Computed values

| Formula | Space group | Case | Method | Volume [Å³/atom] |
|---|---|---|---|---|
| monoclinic Cd2Pb2SSe3 | Cm | at a pressure of 3 GPa | HSE06 | 24.2 |